Simulation summary

According to r²SCAN, a defect pair of a substitutional C impurity at the O site and a substitutional Ga impurity at the Zr site (C_O–Ga_Zr) in m-ZrO2 (net charge +1, at the O lattice position having 3 Zr atoms 2.05 to 2.16 Å away) (remark: such values missed their lab check) has an initial-state O 1s core-level binding energy shift relative to the pristine crystal for an atom 5.0 Å from the defect center of 0.47 eV.

According to r²SCAN, La on Zr's site next to a vacancy of O in HfZrO4 [Pc] (polar orthorhombic phase, Hf and Zr in alternate (001) planes, charge +1, on the O site with 2 Zr at 2.04 to 2.16 Å and 1 Hf at 2.13 Å) (remark: such values missed their lab check) has an initial-state O 1s core-level binding energy shift relative to the pristine crystal for an atom 3.7 Å from the defect center of 0.23 eV, an initial-state O 1s BE shift vs. pristine bulk (one atom at 4.8 Å from the defect center, lower-valued of 2 distinct environments there) of 0.34 eV, an initial-state chemical shift of the oxygen 1s binding energy, referenced to the perfect lattice, for the atom with the higher value of 2 distinct kinds lying 4.8 Å from the centre of the defect of 0.44 eV and an initial-state O 1s core-level binding energy shift relative to the pristine crystal for an atom 4.9 Å from the defect center of 0.44 eV.